crystal  case  method  remark  thermochemical threshold energy at 0 K [eV]
gas-phase ion-pair formation e⁻ + Si(NEtMe)(OMe)2 → Si(NEtMe)(OMe)⁺ + OCH3⁻ + e⁻  -  CCSD(T)//ωB97X-D3(BJ)  not checked against measurements  9.21
gas-phase dissociative ionization e⁻ + NbCl4(OtBu) → NbCl4 + OtBu⁺ (rearranged) + 2 e⁻  -  r²SCAN-D4//ωB97X-D3(BJ)  not checked against measurements  9.40
gas-phase ion-pair formation e⁻ + MoOCl(NEtMe) → MoCl(NEtMe)⁺ (rearranged) + O⁻ + e⁻  -  CCSD(T)//ωB97X-D3(BJ)  not checked against measurements; some of this molecule's thresholds have a large triples correction; a ground state's spin is unsure  11.93
the gas-phase ion-pair formation e⁻ + Co(CO)(NO)(NMe3) → Co(CO)(NO)⁻ + NMe3⁺ + e⁻  -  ωB97M-V//ωB97X-D3(BJ)  not checked against measurements; spin-contaminated  7.46
dissociative electron ionisation of isolated Cr(CO)$_{4}$(PH$_{3}$) (products: Cr(CO)$_{4}$, PH$_{3}$⁺, 2 e⁻)  -  PBE0-D3(BJ)//ωB97X-D3(BJ)  not checked against measurements  11.18
gas-phase dissociative ionization e⁻ + RuCpH(CO) → RuCpH + CO⁺ + 2 e⁻  -  CCSD(T)//ωB97X-D3(BJ)  not checked against measurements; some of this molecule's thresholds have a large triples correction  16.11
THF-loss channel leading to Mo(CO)5⁻ in gas-phase DEA to Mo(CO)5·THF  thf: tetrahydrofuran  ωB97M-V//ωB97X-D3(BJ)  not checked against measurements  -0.70
gas-phase dissociative electron attachment e⁻ + SnCl2(NMe2) → SnCl(NMe2) + Cl⁻  -  CCSD(T)//ωB97X-D3(BJ)  not checked against measurements  -1.46
gas-phase dissociative ionization e⁻ + Cr(CO)5(CNMe) → Cr(CO)4(CNMe) + CO⁺ + 2 e⁻  CNMe: methyl isocyanide  PBE0-D3(BJ)//ωB97X-D3(BJ)  -  15.84
the gas-phase dissociative ionization e⁻ + Co(CO)2(NO)(OH2) → Co(CO)(NO)(OH2)⁺ + CO + 2 e⁻  -  CCSD(T)//ωB97X-D3(BJ)  not checked against measurements; some of this molecule's thresholds have a large triples correction  8.10
gas-phase dissociative ionization e⁻ + Pd(OH)(dmap) → Pd(dmap) + OH⁺ + 2 e⁻  dmap: 1-dimethylamino-2-propoxo  r²SCAN-D4//ωB97X-D3(BJ)  not checked against measurements  16.09
gas-phase dissociative ionization e⁻ + Ti(NH2)3(NMe2) → Ti(NH2)2(NMe2) + NH2⁺ + 2 e⁻  -  CCSD(T)//ωB97X-D3(BJ)  not checked against measurements  14.99
gas-phase ion-pair formation e⁻ + NbF4(OtBu) → NbF3(OtBu)⁺ + F⁻ + e⁻  -  PBE0-D3(BJ)//ωB97X-D3(BJ)  not checked against measurements  8.77
gas-phase dissociative ionization e⁻ + LaEt3 → LaEt2 + C2H5⁺ + 2 e⁻  -  r²SCAN-D4//ωB97X-D3(BJ)  not checked against measurements  10.77
gas-phase ion-pair formation e⁻ + SeCl(SMe) → SeCl⁻ + SMe⁺ (rearranged) + e⁻  -  PBE0-D3(BJ)//ωB97X-D3(BJ)  not checked against measurements  8.14
the gas-phase dissociative ionization e⁻ + Co(MeCp)(chd) → Co(chd)⁺ + MeCp + 2 e⁻  chd: 1,3-cyclohexadiene  B2GP-PLYP-D3(BJ)//ωB97X-D3(BJ)  not checked against measurements  11.09